[AM05] PbSi7C8 in P3m1, no. 156 (remark: doubtful: it includes the strain energy of another functional's geometry): formation energy per atom = 0.08 eV per atom
[r²SCAN+rVV10] ordered Sc0.75In0.25N in Pm-3m, no. 221 (remark: doubtful: it includes the strain energy of another functional's geometry): formation energy per atom = -1.68 eV per atom
[LDA] NaCl-type GaTe: formation energy per atom = -0.25 eV per atom; vs measured: GaTe (C2/m): formation enthalpy -78 kJ/mol (298 K, calorimetry)
[MACE-MPA-0 (machine-learned potential)] ordered Si0.75Ge0.25O2 in Cmmm, no. 65: formation energy per atom = -2.52 eV per atom
[PBEsol] Co4B3 in C2/c, no. 15: formation energy per atom = -0.34 eV per atom
[SevenNet-l3i5 (machine-learned potential)] TiAl3O6 in R3, no. 146: formation energy per atom = -2.91 eV per atom
[WC] GePb7 in P-43m (remark: doubtful: it includes the strain energy of another functional's geometry): formation energy per atom = 0.33 eV per atom
[PBEsol+D3(BJ)] ordered Ga1.5Al0.5NP in Cmm2, no. 35: formation energy per atom = -0.47 eV per atom
[PBEsol] AgCuPtSn in F-43m, no. 216 (remark: doubtful: it includes the strain energy of another functional's geometry): formation energy per atom = -0.12 eV per atom
[PBEsol] CdSn3S3Te in Pmm2, no. 25: formation energy per atom = -0.38 eV per atom
[revTPSS] InAg7O4 in C2/m (remark: doubtful: it includes the strain energy of another functional's geometry): formation energy per atom = 0.00 eV per atom
[SevenNet-l3i5 (machine-learned potential)] rutile SnO2 in P42/mnm, no. 136: formation energy per atom = -1.64 eV per atom; vs measured: formation enthalpy -138.8 kcal/mol, or -2.006 eV/atom (rutile)